HSE06-D3(BJ)//r²SCAN+rVV10 predicts that the reaction SnCl2(g) → SnCl2* (addition to dangling bonds; the Sn atom bridges the two sites) at the two atoms of one dimer (bare Si and bare Si) on (001)-oriented Si with an otherwise Cl-saturated 2×1 surface reconstruction (2.36 nm² cell) (remark: not checked against measurements) has a reaction energy ΔE (separated reactants → product) of -1.42 eV.